Simulation summary

Task: estimate the r²SCAN result for a 2D form of AlInSeTe (No. 156) (3 layers thick) (remark: doubtful).
Answer: electron affinity 4.76 eV

Q: What does r²SCAN+D3(BJ) give for the CdSbS2Br(010) surface (No. 12) (film 3.9 angstroms in thickness)?
A: The computed smallest direct gap is 2.925 eV.

Q: What does PBEsol give for Hf2SnSiO8 (No. 2)?
A: The hole mass (harmonic mean over directions) is 2.041 m_e and the energy of mixing from SnSi3O8 and SnHf3O8 in the C2/m structure is 58.94 meV/atom.

Task: estimate the PBEsol result for a Pb_In center (next to 4 Sb) in In3PSb2 (No. 156) (1/12 substitution).
Answer: density of states within about 0.4 eV of the Fermi level 0.137 states/eV per atom

Task: estimate the PBEsol result for the YTeF(11-20) surface (No. 166) (film 4.1 angstroms in thickness).
Answer: electron affinity 3.84 eV

Task: estimate the PBE+rVV10L result for a H_i^0 center in W2S3Se (No. 156) (pure-element reservoirs, 24-atom supercell) (remark: doubtful: it includes the strain energy of another functional's geometry).
Answer: formation energy 1.39 eV

Task: estimate the PBE+D3(BJ) result for a Se_Te^0 center (site 1 of 2) in Hf2S2TeSe (No. 156) (supercell of 36 atoms) (remark: doubtful).
Answer: density of states within about 0.4 eV of the Fermi level 0.143 states/eV per atom

Task: estimate the PBE+D3(BJ) result for a neutral Nb vacancy in NbMoS4 (P-6m2) (24-atom cell, from the pure elements).
Answer: formation energy 5.73 eV